First-principles data

With DFT (r2SCAN), we obtain for monoclinic Na₂RuO₃ (space group C2/c) a one-dimensional rms displacement of Na atoms at 298 K of 0.095 Å, a one-dimensional rms displacement of Ru atoms at 298 K of 0.058 Å and a one-dimensional rms displacement of O atoms at 298 K of 0.075 Å. Calculations on monoclinic Sr₃IrO₆ (space group P2₁/c) with DFT (r2SCAN) yield a magnetization M of 0.0 μ_B/atom.